Calculations on a near-interface Si dangling-bond defect in Al$_{2}$O$_{3}$/Si(001) (three Si neighbors) after substitution of B for the undercoordinated atom (0.9 Å into the Si from interface 1, the upper (001) face of Si against Al2O3) with TASK (remark: one site in one model; one charge is only metastable; the same calculation in HSE06 missed its lab check) yield an E$_{t}$ − E$_{v}$ (-1/-2), Si of 1.37 eV.
Calculations on the gas-phase ligand exchange Zr(N(CH3)2)4 + Zn(C2H5)2 → Zr(N(CH3)2)3(C2H5) + Zn(N(CH3)2)(C2H5) with collision-limit rate theory on PW6B95-D3(BJ)//ωB97X-D3(BJ) (remark: not checked against measurements; no saddle was found, and the real rate may be far lower) yield an upper limit to log₁₀ k at 100 °C (high-pressure limit, k in cm³ molecule⁻¹ s⁻¹) of -18.7, an upper limit to log₁₀ k at 200 °C (high-pressure limit, k in cm³ molecule⁻¹ s⁻¹) of -16.6, an upper limit to log₁₀ k at 300 °C (high-pressure limit, k in cm³ molecule⁻¹ s⁻¹) of -15.1 and an upper limit to log₁₀ k at 400 °C (high-pressure limit, k in cm³ molecule⁻¹ s⁻¹) of -14.1.
Calculations on a Ba substitutional on B in cubic boron monoarsenide with DFT-r2SCAN yield a net atomic charge of Ba from Bader analysis, defect charge state +1 of 1.07 e, a net atomic charge of Ba from Bader analysis, defect charge state 0 of 1.06 e and a net atomic charge of Ba from Bader analysis, defect charge state -1 of 1.05 e.
With HSE06 on r2SCAN geometries, we obtain for an O atom (bonded to 1 In and 2 Ga at 1.82 to 2.11 Å) (the lower in coupling of 2 such) in amorphous In-Ga oxide (In:Ga = 1:5) (defect-free, quenched sample 6) (remark: such values missed their lab check; a learned potential made the glass) a ¹⁷O NMR quadrupolar coupling parameter C_Q of 4.81 MHz.
Calculations on decomposition of adsorbed Mo((CH$_{3}$)$_{3}$CN)2 to Mo((CH$_{3}$)$_{3}$CN)* + (CH$_{3}$)$_{3}$CN* on the Si-terminated Mo$_{5}$Si$_{3}$(110) slab with r2SCAN+rVV10//rev-vdW-DF2 (remark: the same calculation in rev-vdW-DF2 missed its lab check; no saddle, as the path falls straight to the products; the top lies below the separated reactants or products) yield a proposed-path barrier height above the adsorbed initial state of -0.04 eV.
With DFT-r2SCAN, we obtain for a Zn atom (bonded to 4 O; 2.36 Å from the defect) at interstitial H (charge +1; as a hydroxyl; nearest metals Zn at 2.4 Å, Zn at 2.5 Å, In at 2.6 Å, In at 2.9 Å and Zn at 2.9 Å) in amorphous In-Zn oxide (In:Zn = 1:3) (remark: such values missed their lab check; a learned potential made the glass; includes a lasting rearrangement of the glass) a ⁶⁷Zn NQCC (C_Q) of 25.7 MHz and a quadrupolar asymmetry parameter η$_{Q}$ of 0.41.
With r2SCAN molecular dynamics, we obtain for the recoil ejection of F from the surface of amorphous HfO2 with 6.7 OH per nm², then modified (added HF: 0.8 per nm²) (kick along the outward normal to the F atom, which has 1 F-Hf bond to the surface and lies 0.48 Å below the highest atom, 1.19 nm² cell at 0 K, one trajectory after a recoil of 8.904 eV) (remark: the fragment may still share charge with the slab where its flight was stopped; a learned potential made the glass) a change in potential energy ΔU at t = 5.79 fs of 1.06 eV, a change in potential energy ΔU at t = 12.06 fs of 2.34 eV, a change in potential energy ΔU at t = 17.75 fs of 3.13 eV, a change in potential energy ΔU at t = 25.09 fs of 3.88 eV, a change in potential energy ΔU at t = 33 fs of 4.46 eV and a change in potential energy ΔU at t = 39.98 fs of 4.83 eV.
With PBEsol on HSE06 geometries, we obtain for the W-F pair (W$_{\mathrm{Hf}}$–F$_{\mathrm{O}}$) in HfZrO$_{4}$ (hafnium zirconate) [Pc, no. 7] (polar orthorhombic phase, Hf and Zr in alternate (001) planes, charge 0, spin 3/2, on the O site with 2 Hf and 1 Zr at a mean 2.11 Å, about C1 symmetry, nucleus: O with 2 Zr at 2.12 to 2.25 Å, 1 W at 2.16 Å and 1 Hf at 2.23 Å, 2.16 Å from the atom with the most spin) an a$_{iso}$(¹⁷O) of -1.88 MHz, an anisotropic ¹⁷O hyperfine coupling constant b (A∥ = a + 2b) of 1.68 MHz, a ¹⁷O quadrupolar coupling constant C$_{Q}$ of -1.57 MHz and a Voronoi atomic spin population ρ of 0.089 electrons.
With ωB97M-V//r2SCAN+rVV10, we obtain for the ligand transfer F* + SiCl2(CH3)2 → Cl* + SiFCl(CH3)2, which hands Cl to the added Ga atom (originally bonded to 6 F) on GaF$_{3}$(01$\bar{1}$2) carrying one additional GaF$_{3}$ formula unit (2.01 nm² cell) (remark: not checked against measurements; the product has a lower form) a ΔE$_{rxn}$ from the most strongly bound state found to the separated products of 1.32 eV.
With DFT-HSE06, we obtain for a Pb substitutional on Si in beta-trisilicon tetranitride (charge -1, spin 1/2, about Cs symmetry, nucleus: N with 2 Si at 1.65 to 1.66 Å and 1 Pb at 2.15 Å, 2.15 Å from the atom with the most spin, mean of 2 alike) (remark: this charge is never the stable one) a nitrogen-14 hyperfine interaction tensor eigenvalue closest to zero of 55.2 MHz, an intermediate-magnitude principal value of the ¹⁴N hyperfine tensor of 55.5 MHz, a ¹⁴N hyperfine A-tensor eigenvalue with the largest absolute value of 83.7 MHz and a core-polarization contribution to the ¹⁴N isotropic hyperfine coupling constant of -8.57 MHz.
Calculations on Li on Ga's site in zinc-blende GaP [F-43m] (charge -1, spin 1/2, about C3v symmetry, nucleus: Ga with 4 P at 2.31 to 2.38 Å, 4.6 Å from the atom with the most spin, mean of 6 alike) with PBEsol on HSE06 geometries (remark: the isotropic part lacks core polarization) yield an isotropic hf interaction constant a of ⁶⁹Ga of -5.96 MHz and an axial hyperfine coupling constant b of ⁶⁹Ga (with A∥ = a + 2b) of -0.28 MHz.
Calculations on an ordered monolayer of the phosphonic acid C8H19O3P (R-PO(OH)2 → RPO3* + H2, R = octyl) on bare (110) surface of RuAl (3.19 molecules per nm², 2 per cell) with rev-vdW-DF2 (remark: this kind of calculation missed its lab check; r2SCAN+rVV10's magnetism here may be an artefact; the molecules pull a cation off the surface, and may etch it) yield a z$_{max}$(molecules) − z$_{max}$(uncoated surface), excluding H atoms of 9.0 Å.
Calculations on the F-As pair (F$_{\mathrm{i}}$–As$_{\mathrm{Si}}$) in 4H-carborundum [P6$_{3}$mc, no. 186] (4H polytype, charge 0, on the Si site with 4 C at 1.88 to 1.89 Å) with DFT-r2SCAN (remark: such values missed their lab check) yield a defect-induced change in the 1s binding energy of one carbon atom 3.0 Å from the center of the defect (initial-state model, relative to the perfect crystal) of 0.91 eV, a defect-induced change in the 2p binding energy of one silicon atom 3.1 Å from the center of the defect (initial-state model, relative to the perfect crystal) of 0.12 eV, an initial-state C 1s core-level shift (CLS) in binding energy vs. pristine bulk, mean over 2 atoms 3.3 Å from the defect centre of -0.46 eV, a defect-induced change in the 2p binding energy of one silicon atom 4.0 Å from the center of the defect (initial-state model, relative to the perfect crystal) of 0.16 eV and a defect-induced change in the 2p binding energy of one silicon atom 4.6 Å from the center of the defect (initial-state model, relative to the perfect crystal) of -0.25 eV.
With r2SCAN+rVV10, we obtain for the reaction Sb (adatom) + As (top layer) → Sb (top layer) + As (adatom) (incorporation of an adatom) on adsorbate-free GaAs(110) (1.35 nm² cell) an average distance from the top-layer Sb atom to its bonded host neighbors of 2.63 Å.
Calculations on the reaction Hf(MeCp)2* → Hf(cyclo[C(CH2)CHCHCHCH])(MeCp)* + H* on Si-terminated HfSi(210) (axes b < c < a) with harmonic transition-state theory on optB88-vdW//rev-vdW-DF2 (remark: the same calculation in rev-vdW-DF2 missed its lab check on barriers; an adsorbate's ring lies on the surface, and has nearly left its metal; the barrier may be too low, as DFT didn't follow the whole path) yield a log10 of the reverse rate coefficient in s⁻¹ per surface site at 300 °C, for unit coverages of the reacting species of 3.2.
Calculations on cubic BN (F-43m) with Ge at 6.25% of the N positions and a dopant density of 5.3 × 10²¹ /cm³ (periodic array of neutral dopants, at the undoped r2SCAN lattice, site symmetry -43m, no spin-orbit coupling) with DFT-r2SCAN (remark: not checked against measurements; another form is close in energy, and other methods may prefer it; its carriers are neither clearly free nor bound; the valence band edge is ill-defined) yield a calculated average minority-spin in-gap impurity band energy relative to the VBM of 1.87 eV, a calculated lowest energy of the in-gap impurity band in the minority-spin channel with respect to the valence band edge of 1.46 eV, a calculated upper limit of the minority-spin band of impurity gap states above the valence-band maximum (VBM) of 2.43 eV, an in-gap impurity band (IB) occupancy for minority spin of 67 %, a Ge site-projected character of the minority-spin impurity band (IB) within the bandgap of 35 % and a contribution of the atoms neighboring Ge to the minority-spin in-gap impurity band of 29 %.
Calculations on the gas-phase dissociative ionization e⁻ + Pd(NH2)(hfac) → Pd(hfac) + NH2⁺ + 2 e⁻ (hfac: hexafluoroacetylacetonato) with r2SCAN-D4//ωB97X-D3(BJ) (remark: not checked against measurements) yield a thermochemical threshold E$_{th}$(0 K) of 13.33 eV.
Calculations on Zr on C's site in Si2CN4 [Aea2] (with chemical potentials relative to the elements of -4.49 eV for Zr and 0 eV for C) with r2SCAN with HSE06 band edges + a polaron self-interaction correction (remark: the host itself is unstable; the chemical potentials are unsure; not converged with the cell's size; not checked against measurements) yield a ΔE$_{f}$(q = +1) with the Fermi energy at the VBM of 2.16 eV.
With ωB97X-D3(BJ), we obtain for the reactant complex of the gas-phase oxidative addition MoCp(CO)(NO) + HBr → MoHCpBr(CO)(NO) (singlet) a distance between the Br and H atoms whose bond is broken in the reaction of 1.43 Å, a Mayer bond order of the Br–H bond broken in the reaction of 0.93, a molybdenum–bromine distance for the bond that the reaction forms of 2.61 Å, a Mayer bond index of the Mo-Br bond that the reaction creates of 0.47, a molybdenum–hydrogen distance for the bond that the reaction forms of 3.34 Å and a Mayer bond index of the Mo-H bond that the reaction creates of 0.00.
Calculations on Si-Si bond cleavage in Si(SiH$_{3}$)$_{2}$F-SiH$_{3}$ (a cluster model of silicon) by NH$_{2}$O⁻ in aqueous solution (3 further explicit waters, etchant at 1 mol/L, associative path) with r2SCAN-D4/SMD//B3LYP-D4 (remark: this method missed its lab check; the change with temperature is unreliable; rough, as its top isn't a saddle) yield a log10 of the reaction rate per bond in 1/s from the Eyring equation at 80 °C with 1 M etchant of 3.0.
Calculations on an O atom (bonded to 2 Hf at 1.97 Å with an angle of 148°; 1.0 Å from the defect's centre; 2.6 Å into the amorphous HfO2 from the interface) at an O vacancy (charge +2; 2.7 Å into the amorphous HfO2 from the interface) in a stack of HfO$_{2}$ on (001) silicon with DFT-HSE06 (remark: one small model of the interface; includes a wider rearrangement of the stack; atoms move off their sites) yield a ground-state IAO charge of O of -0.76 e.
Calculations on polar orthorhombic (Pca21) ZrO2 with La on 12.5% of the cation sites and Mo on 6.25% of the cation sites (stress-free, one quasi-random Zr26La4Mo2O64 cell, uniform polarization reversal with oxygen crossing the cation planes, through Pbcm) with DFT-r2SCAN (remark: the same calculation in r2SCAN+rVV10 missed its lab check; real films switch at far lower fields) yield an intrinsic coercive field from the maximum slope of the switching path, forward of 14.8 MV/cm and a backward intrinsic coercive field (maximum-slope estimate from the switching path) of 19.2 MV/cm.
With DFT-r2SCAN, we obtain for Li-substituted ZnTe (F-43m, Zn-site dopant fraction 6.25%, dopant concentration 1.1×10²¹ cm⁻³) (periodic array of neutral dopants, at the undoped r2SCAN+rVV10 lattice, site symmetry -43m) (remark: not checked against measurements) an average Li nearest-neighbor distance of 2.655 Å, an off-site displacement of the lithium atom of 0.00 Å and an average first-shell distance around the replaced atom in the undoped lattice of 2.633 Å.
Calculations on the reaction N-AlMeCl* + H → N-AlMe* + HCl (ligand's removal by a hydrogen atom; following N-H* + AlMe2Cl → N-AlMeCl* + CH4; the grafted Al is bonded to one N and one NH2 of the surface) on AlN(10$\bar{1}$0) terminated by Al–NH$_{2}$ and N–H groups (one per surface Al and N, respectively) (0.93 nm² cell) with HSE06-D3(BJ)//r2SCAN+rVV10 (remark: not checked against measurements; includes a rearrangement after desorption) yield an E$_{des}$ of the gas-phase product of -0.36 eV.